Calculated properties

Crystal & Space group & Theory & Result \\
\hline
monoclinic CN$_{2}$Zr$_{8}$ & #12 & r2SCAN meta-GGA & principal EFG component V$_{zz}$ at the C site -0.44 ×10²¹ V/m²; C quadrupolar asymmetry parameter η$_{Q}$ 0.44; principal EFG component V$_{zz}$ at the N site 2.83 ×10²¹ V/m²; N quadrupolar asymmetry parameter η$_{Q}$ 0.18; size of the N NMR quadrupolar coupling C$_{Q}$ 1.40 MHz; highest nuclear quadrupole resonance frequency of nitrogen 1.11 MHz \\
Ba4SrRu3O12 & P63mc & r2SCAN meta-GGA & principal EFG component V$_{zz}$ at the Sr site -5.54 ×10²¹ V/m²; Sr quadrupolar asymmetry parameter η$_{Q}$ 0.00; size of the Sr NMR quadrupolar coupling C$_{Q}$ 40.8 MHz; highest nuclear quadrupole resonance frequency of strontium 6.80 MHz \\